Simulation summary

Crystal	Symmetry	Functional	Lowest Γ-point phonon frequency excluding acoustic modes (imaginary reported as negative) [cm^-1]
Hg7MgO8	No. 156	SevenNet-0 (machine-learned potential)	11.01
Al2AsP	No. 160	PET-MAD-S 1.6 (machine-learned potential)	91.39